Crystal & Space group & System & Functional & Density of states within about 0.4 eV of the Fermi level [states/eV per atom] \\
\hline
Nb2W4C3N3 & P3m1 & Ta replacing Nb (Ta(Nb)) (next to 6 C), doped with 16.7% tantalum & MS1 & 0.252 \\